Simulation summary

Calculations on an Al atom (bonded to 4 O at 1.70 to 1.84 Å; 2.6 Å from the defect's centre; 4.4 Å into the amorphous Al2O3 from the interface) at an O vacancy (charge +2; 5.1 Å into the amorphous Al2O3 from the interface) in a stack of non-crystalline HfO2 layer over a non-crystalline Al2O3 underlayer with HSE (remark: one small model of the interface; includes a wider rearrangement of the stack) yield a q_IAO(Al) in the ground state of 1.38 e.